Computed values

rock-salt CaO in Fm-3m, +3% shear strain between [110] and [001] by DFT-r2SCAN => mean NN distance 2.405 angstrom, minimum distance from Ca to its nearest neighbors 2.405 angstrom, longest Ca bond length in the first coordination shell 2.405 angstrom
Hf4N3 in I4/mmm, on the lattice of Nb4N3 by DFT-r2SCAN => mean NN distance 2.139 angstrom, average distance from the Hf site to the atoms in its nearest-neighbour shell 2.180 angstrom
BaSbO3 in R-3, on the lattice of BaBiO3 by DFT-HSE06 => mean NN distance 2.244 angstrom, average nearest-neighbor distance at the 6-coordinate Sb site 2.181 angstrom
TiTaSi2 in P2/m, no. 10, on the lattice of TiTaAl2 by DFT-r2SCAN => mean NN distance 2.829 angstrom, average nearest-neighbor distance at the 12-coordinate Si site 2.875 angstrom
Lu2ZrInO in P4/mmm, on the lattice of Y2ZrInO by DFT-r2SCAN => mean NN distance 2.503 angstrom, average nearest-neighbor distance at the 2-coordinate Lu site 2.419 angstrom
TiAu2 in I4/mmm, no. 139, +2.4% uniaxial strain along [100], other dimensions held by DFT-r2SCAN => mean NN distance 2.830 angstrom, minimum distance from Au to its nearest neighbors 2.828 angstrom, longest Au bond length in the first coordination shell 2.879 angstrom
ZrHfRu2 in Fm-3m, on the lattice of ZrNbRu2 by DFT-r2SCAN => mean NN distance 2.776 angstrom, average nearest-neighbor distance at the 8-coordinate Hf site 2.776 angstrom
MgHgCdS3 in Imm2, no. 44, on the lattice of MgHgZnS3 by DFT-r2SCAN => mean NN distance 2.430 angstrom, average nearest-neighbor distance at the 4-coordinate Cd site 2.475 angstrom
AuGaSSe in I2_12_12_1, no. 24, on the lattice of AgGaSSe by DFT-r2SCAN => mean NN distance 2.385 angstrom, average nearest-neighbor distance at the 4-coordinate Au site 2.613 angstrom
Ga3AlP2As2 in Fmm2, +5.4% shear strain between [010] and [001] by DFT-r2SCAN => mean NN distance 2.376 angstrom, minimum distance from Ga to its nearest neighbors 2.355 angstrom, longest Ga bond length in the first coordination shell 2.468 angstrom
Si2CN4 in Aea2, +2.4% uniaxial strain along [100], other dimensions held by DFT-HSE06 => mean NN distance 1.494 angstrom, minimum distance from N to its nearest neighbors 1.201 angstrom, longest N bond length in the first coordination shell 1.744 angstrom
ordered SnS1.5Se0.5 in P-1, no. 2, +1.6% biaxial strain in the (100) plane, other dimensions held by r2SCAN+D3(BJ) => mean NN distance 2.608 angstrom, minimum distance from Se to its nearest neighbors 2.700 angstrom, longest Se bond length in the first coordination shell 2.704 angstrom
ScCuMnGe2 in I-4m2, no. 119, on the lattice of YCuMnGe2 by DFT-PBEsol => mean NN distance 2.559 angstrom, average nearest-neighbor distance at the 16-coordinate Sc site 3.181 angstrom
La4Mg3Ga in R-3m, no. 166, +3% uniaxial strain along [1-100], other dimensions held by DFT-r2SCAN => mean NN distance 3.322 angstrom, minimum distance from Mg to its nearest neighbors 3.328 angstrom, longest Mg bond length in the first coordination shell 4.076 angstrom
Pd4SnBi in F-43m, no. 216, on the lattice of Ag4SnBi by DFT-r2SCAN => mean NN distance 2.984 angstrom, average nearest-neighbor distance at the 6-coordinate Pd site 2.822 angstrom
MgSn4Se5 in C2/m, no. 12, on the lattice of MgPb4Se5 by DFT-HSE06 => mean NN distance 2.841 angstrom, average nearest-neighbor distance at the 6-coordinate Sn site 3.074 angstrom
V6WO12 in R-3, no. 148, on the lattice of In6WO12 by DFT-r2SCAN => mean NN distance 1.998 angstrom, average nearest-neighbor distance at the 6-coordinate V site 2.167 angstrom
LuCoC2 in Amm2, no. 38, +0.75% shear strain between [001] and [010] by DFT-r2SCAN => mean NN distance 1.803 angstrom, minimum distance from C to its nearest neighbors 1.376 angstrom, longest C bond length in the first coordination shell 1.376 angstrom
CsTaF3 in Pm-3m, on the lattice of CsVF3 by DFT-r2SCAN => mean NN distance 2.310 angstrom, average nearest-neighbor distance at the 6-coordinate Ta site 2.133 angstrom
YPdCd4 in F-43m, no. 216 by DFT-r2SCAN (remark: doubtful: two programs disagree under PBEsol) => mean NN distance 2.974 angstrom, unit cell dimension a 7.979 angstrom, average nearest-neighbor distance at the 6-coordinate Cd site 2.821 angstrom
C2BiO3 in C2/m, no. 12, -2.4% biaxial strain in the (100) plane, other dimensions held by HSE06+D3 => mean NN distance 1.539 angstrom, minimum distance from Bi to its nearest neighbors 2.123 angstrom, longest Bi bond length in the first coordination shell 2.351 angstrom
In4AlAsBi4 in R3m, on the lattice of In4AlAsSb4 by DFT-r2SCAN => mean NN distance 2.726 angstrom, average nearest-neighbor distance at the 4-coordinate Bi site 2.797 angstrom
TiTaCo2Si2 in Amm2, no. 38, -3.6% biaxial strain in the (010) plane, other dimensions held by DFT-r2SCAN => mean NN distance 2.400 angstrom, minimum distance from Co to its nearest neighbors 2.365 angstrom, longest Co bond length in the first coordination shell 2.815 angstrom
BaZrO3 in I4/mcm, no. 140, +3% biaxial strain in the (001) plane, other dimensions held by DFT-PBEsol => mean NN distance 2.293 angstrom, minimum distance from Zr to its nearest neighbors 2.095 angstrom, longest Zr bond length in the first coordination shell 2.148 angstrom
Lu3Zr in Pm-3m, no. 221, on the lattice of Sc3Zr by DFT-r2SCAN => mean NN distance 3.245 angstrom, average nearest-neighbor distance at the 12-coordinate Lu site 3.245 angstrom
Ba2GaO3Cl in P4/nmm, no. 129, on the lattice of Ba2ScO3Cl by DFT-r2SCAN => mean NN distance 2.359 angstrom, average nearest-neighbor distance at the 5-coordinate Ga site 2.071 angstrom
CdHgSTe in Pmm2, +1.6% biaxial strain in the (001) plane, other dimensions held by DFT-r2SCAN => mean NN distance 2.699 angstrom, minimum distance from Cd to its nearest neighbors 2.598 angstrom, longest Cd bond length in the first coordination shell 2.843 angstrom
MgCN2 in P63/mmc, +2.25% shear strain between [1-100] and [11-20] by DFT-r2SCAN => mean NN distance 1.464 angstrom, minimum distance from C to its nearest neighbors 1.226 angstrom, longest C bond length in the first coordination shell 1.226 angstrom
PbZn4S2Se3 in R3m, no. 160, on the lattice of HgZn4S2Se3 by DFT-HSE06 => mean NN distance 2.406 angstrom, average nearest-neighbor distance at the 4-coordinate Pb site 2.778 angstrom
Mo2SSeTe2 in R3m, no. 160, +2.4% biaxial strain in the (0001) plane, other dimensions held by r2SCAN+rVV10 => mean NN distance 2.581 angstrom, minimum distance from Se to its nearest neighbors 2.555 angstrom, longest Se bond length in the first coordination shell 2.555 angstrom
half-Heusler LiZnAs in F-43m, +2% uniaxial strain along [110], other dimensions held by DFT-r2SCAN => mean NN distance 2.559 angstrom, minimum distance from Li to its nearest neighbors 2.561 angstrom, longest Li bond length in the first coordination shell 2.588 angstrom
MnPb2 in I4/mcm, no. 140, +1.5% shear strain between [110] and [001] by DFT-r2SCAN => mean NN distance 2.993 angstrom, minimum distance from Pb to its nearest neighbors 3.001 angstrom, longest Pb bond length in the first coordination shell 3.836 angstrom